Computed values

| compound | space group | system | functional | surface energy [J/m2] |
|---|---|---|---|---|
| Nb6ReAu | Pm-3 | (221) surface | r²SCAN | 2.7 |
| InSn2Bi(101) surface | Pmmn, #59 | - | RPBE | 0.2 |
| Ta3Fe3AlSi5 | Immm | (013) surface | r²SCAN | 2.2 |
| CaPb(BO3)2 | R-3 | (10-14) surface | r²SCAN | 0.8 |
| Sr3Bi2O(150) surface | Cmcm, #63 | - | r²SCAN | 0.5 |
| L12 MgAg3(221) surface | - | - | r²SCAN | 1.0 |
| TiNb2(010) surface | Cmcm, #63 | - | PBEsol | 2.1 |
| Ag16Zn8Si8Se31S(010) surface | P1, #1 | - | r²SCAN | 0.3 |
| Pd2Pt(10-10) surface | P-3m1, #164 | - | r²SCAN | 1.8 |
| Mg3Ni2Ga9 | Immm | (001) surface, no spin | r2SCAN+rVV10 | 1.0 |
| Nb2NiSi2(112) surface | Immm, #71 | no spin | r²SCAN | 2.4 |
| Lu3Ni2Ga4(001) surface | Pnma, #62 | no spin | r²SCAN | 1.5 |
| B19 MoPt(101) surface | - | - | r²SCAN | 2.9 |
| In2SeS2 | P61 | (10-10) surface | r²SCAN | 0.4 |
| RbAu2Sb2(10-1) surface | C2/m, #12 | - | r2SCAN+rVV10 | 0.5 |
| MgHg4Te5(101) surface | I-4m2, #119 | - | r²SCAN | 0.2 |